DFT results

Task: estimate the HISS result for H-decorated O vacancy near the interface of amorphous La2O3 on amorphous HfO2 (0.5 Å into the a-HfO2 from interface 1) (remark: one site in one model; a metastable level in HSE06; the glass itself may hold the carrier; the same calculation in HSE06 missed its lab check).
Answer: transition level above valence band of amorphous La2O3 (+1/0) 4.92 eV and transition level above valence band of amorphous La2O3 (0/-1) 4.76 eV

Task: estimate the DFT (r2SCAN) result for hydrogen interstitial near the heterointerface of an amorphous La2O3 film on amorphous SiO2 (site in a-La2O3 at 1.8 Å from interface no. 2, bound to 1 O in the +1 state and to 3 La in the -1 state) (remark: one site in one model; includes a wider rearrangement of the stack; not converged with the cell's size; the same calculation in HSE06 missed its lab check).
Answer: transition level above valence band of amorphous La2O3 (+1/-1) 2.22 eV